Crystal; Symmetry; Theory; Result
intermetallic SrMgPtAg; R3m; r²SCAN; "wavelength of the reflectance dip 450 nm; reflectivity at the bottom of the spectral dip 42 %"
BaAu₂GeSeS₃; P1; r2SCAN+rVV10; "elastic shear modulus 11.7 GPa; elastic modulus (E) 31.6 GPa; transverse contraction ratio 0.35; mass density 6.37 g/cm^3; K 34.4 GPa; AU 1.9"